DFT results

When AgTaMoO6 (space group P-31c) is calculated with r2SCAN meta-GGA, the nearest neighbours (Mo–O) is 1.92 Å, the nearest neighbours (Ta–O) is 1.99 Å and the nearest neighbours (Ag–O) is 2.43 Å.
We ran r2SCAN+rVV10 on Bi3HfZr2 (space group Cmcm) and found that its nearest neighbours (Hf–Bi) is 2.89 Å and its nearest neighbours (Zr–Bi) is 3.02 Å.
We ran r2SCAN meta-GGA on CuFe5Ni4 (space group P-1) and found that its nearest neighbours (Fe–Ni) is 2.45 Å, its nearest neighbours (Fe–Fe) is 2.49 Å and its nearest neighbours (Ni–Cu) is 2.49 Å.
We ran r2SCAN meta-GGA on Fe2MnSc2 (space group Pmmn) and found that its nearest neighbours (Fe–Fe) is 2.42 Å, its nearest neighbours (Mn–Fe) is 2.43 Å and its nearest neighbours (Sc–Fe) is 2.77 Å.
When As4AuLa2Ni3 (space group P-4m2) is calculated with r2SCAN meta-GGA, the nearest neighbours (Ni–As) is 2.39 Å, the nearest neighbours (Au–As) is 2.58 Å and the nearest neighbours (La–As) is 3.19 Å.
When MgTi4AlN2 (space group P-6m2) is calculated with r2SCAN meta-GGA, the nearest neighbours (Ti–N) is 2.06 Å, the nearest neighbours (Ti–Al) is 2.82 Å and the nearest neighbours (Mg–Mg) is 3.01 Å.
We ran r2SCAN+rVV10 on AgInSnTe4 (space group I-4) and found that its nearest neighbours (Sn–Te) is 2.78 Å, its nearest neighbours (Ag–Te) is 2.79 Å and its nearest neighbours (In–Te) is 2.82 Å.
We ran r2SCAN+U on NiO7P2 (space group P21) and found that its nearest neighbours (P–O) is 1.51 Å and its nearest neighbours (Ni–O) is 1.85 Å.
We ran r2SCAN+rVV10 on C16H12F5NO2 (space group P21) and found that its nearest neighbours (H–N) is 1.02 Å, its nearest neighbours (C–H) is 1.08 Å, its nearest neighbours (C–O) is 1.23 Å, its nearest neighbours (C–F) is 1.33 Å and its nearest neighbours (C–C) is 1.38 Å.
When Pd5Pt4V (space group C2/m) is calculated with r2SCAN meta-GGA, the nearest neighbours (V–Pd) is 2.67 Å, the nearest neighbours (Pd–Pt) is 2.68 Å, the nearest neighbours (Pt–Pt) is 2.71 Å and the nearest neighbours (Pd–Pd) is 2.74 Å.
We ran r2SCAN+rVV10 on InS5SbSr2 (space group Cmc21) and found that its nearest neighbours (In–S) is 2.42 Å, its nearest neighbours (Sb–S) is 2.47 Å and its nearest neighbours (Sr–S) is 3.01 Å.
We ran r2SCAN+rVV10 on ordered Na0.8Li0.2Bi (space group P4/mmm) and found that its nearest neighbours (Li–Bi) is 3.17 Å, its nearest neighbours (Bi–Bi) is 3.37 Å and its nearest neighbours (Na–Na) is 3.37 Å.
We ran r2SCAN meta-GGA on Sn2ZnZr8 (space group C2/m) and found that its nearest neighbours (Zr–Zr) is 3.01 Å, its nearest neighbours (Zr–Sn) is 3.03 Å and its nearest neighbours (Zr–Zn) is 3.08 Å.
When Sc4Y5 (space group P63/mcm) is calculated with r2SCAN meta-GGA, the nearest neighbours (Y–Sc) is 3.15 Å and the nearest neighbours (Y–Y) is 3.39 Å.
When ErNa3Nd2Te6 (space group C2/m) is calculated with r2SCAN+rVV10, the nearest neighbours (Er–Te) is 3.07 Å, the nearest neighbours (Nd–Te) is 3.16 Å and the nearest neighbours (Na–Te) is 3.19 Å.
We ran r2SCAN meta-GGA on Mg2FePd9 (space group P4/mmm) and found that its nearest neighbours (Fe–Pd) is 2.70 Å, its nearest neighbours (Pd–Pd) is 2.70 Å and its nearest neighbours (Mg–Pd) is 2.77 Å.
We ran r2SCAN meta-GGA on ScNi4In (space group F-43m) and found that its nearest neighbours (Ni–Ni) is 2.41 Å, its nearest neighbours (Ni–In) is 2.83 Å and its nearest neighbours (Sc–Ni) is 2.83 Å.
We ran r2SCAN+rVV10 on C26H34N2O4 (space group P1) and found that its nearest neighbours (C–H) is 1.08 Å, its nearest neighbours (C–O) is 1.23 Å, its nearest neighbours (C–N) is 1.35 Å, its nearest neighbours (C–C) is 1.39 Å and its nearest neighbours (O–N) is 1.39 Å.
We ran r2SCAN meta-GGA on FeIr3 (space group Pmmn) and found that its nearest neighbours (Fe–Ir) is 2.67 Å.
We ran r2SCAN+rVV10 on HPOF2 (space group Pbca) and found that its nearest neighbours (H–P) is 1.38 Å, its nearest neighbours (P–O) is 1.46 Å and its nearest neighbours (P–F) is 1.55 Å.
When Tl6CdF8 (space group R-3) is calculated with r2SCAN meta-GGA, the nearest neighbours (Cd–F) is 2.24 Å and the nearest neighbours (Tl–F) is 2.45 Å.
When PdSiSr (space group P-6m2) is calculated with r2SCAN meta-GGA, the nearest neighbours (Pd–Si) is 2.40 Å and the nearest neighbours (Sr–Si) is 3.36 Å.
When AcAg4Ba (space group P6/mmm) is calculated with r2SCAN meta-GGA, the nearest neighbours (Ag–Ag) is 2.80 Å, the nearest neighbours (Ac–Ag) is 3.39 Å and the nearest neighbours (Ba–Ag) is 3.62 Å.
When CuLaNiZn (space group R3m) is calculated with r2SCAN meta-GGA, the nearest neighbours (Ni–Zn) is 2.46 Å, the nearest neighbours (Cu–Zn) is 2.50 Å and the nearest neighbours (La–Ni) is 2.83 Å.
We ran r2SCAN meta-GGA on CuGdOTe (space group P4/nmm) and found that its nearest neighbours (Gd–O) is 2.30 Å and its nearest neighbours (Cu–Te) is 2.65 Å.
We ran r2SCAN meta-GGA on BaLaNO (space group Pmc21) and found that its nearest neighbours (La–N) is 2.32 Å, its nearest neighbours (La–O) is 2.45 Å and its nearest neighbours (Ba–N) is 2.63 Å.
When Ir2NpP2 (space group P4/nmm) is calculated with r2SCAN meta-GGA, the nearest neighbours (Ir–P) is 2.33 Å and the nearest neighbours (Np–P) is 3.11 Å.
When Gd2Co3Si5 (space group Ibam) is calculated with r2SCAN meta-GGA, the nearest neighbours (Co–Si) is 2.28 Å and the nearest neighbours (Gd–Si) is 2.84 Å.
We ran r2SCAN+rVV10 on MgSr3Te8Y3 (space group R-3m) and found that its nearest neighbours (Mg–Te) is 3.05 Å, its nearest neighbours (Y–Te) is 3.08 Å and its nearest neighbours (Sr–Te) is 3.26 Å.
We ran r2SCAN meta-GGA on AsO2Pu2 (space group P-3m1) and found that its nearest neighbours (Pu–O) is 2.34 Å and its nearest neighbours (Pu–As) is 2.96 Å.
When Cl6CuFr2In (space group Fm-3m) is calculated with r2SCAN+rVV10, the nearest neighbours (Cu–Cl) is 2.54 Å, the nearest neighbours (In–Cl) is 2.57 Å and the nearest neighbours (Fr–Cl) is 3.61 Å.
We ran r2SCAN meta-GGA on HfTi4Fe5 (space group P4/mmm) and found that its nearest neighbours (Ti–Fe) is 2.55 Å and its nearest neighbours (Hf–Fe) is 2.66 Å.